Calculated properties

According to r²SCAN, Y2Pd4ZnGa3 [P-4m2] has a Re ε_r at 633 nm wavelength of -10 and an absorptive part ε_2 of the complex permittivity for 633 nm light of 10.
At the r²SCAN level, SrCa2LaS4 [P2/m] shows a Re ε_r at 633 nm wavelength of 2.0 and an absorptive part ε_2 of the complex permittivity for 633 nm light of 1.0.
At the r²SCAN level, Y2RhPt3Al4 [P-4m2] shows a Re ε_r at 633 nm wavelength of -6.4 and an absorptive part ε_2 of the complex permittivity for 633 nm light of 16.
At the r²SCAN level, Nb5Ga2Ge [I4/mcm] shows a Re ε_r at 633 nm wavelength of 4.8 and an absorptive part ε_2 of the complex permittivity for 633 nm light of 21.
According to r²SCAN, LaMg4Ag5 [P4/mmm] has a Re ε_r at 633 nm wavelength of -14 and an absorptive part ε_2 of the complex permittivity for 633 nm light of 16.
According to r²SCAN, Sc5Pd6In [Immm] has a Re ε_r at 633 nm wavelength of -4.1 and an absorptive part ε_2 of the complex permittivity for 633 nm light of 6.5.
At the r²SCAN level, LaHg3 [P6_3/mmc] shows a Re ε_r at 633 nm wavelength of -6.7 and an absorptive part ε_2 of the complex permittivity for 633 nm light of 11.
According to r²SCAN, Pa2NiSi3 [Pmm2] has a Re ε_r at 633 nm wavelength of 2.7 and an absorptive part ε_2 of the complex permittivity for 633 nm light of 22.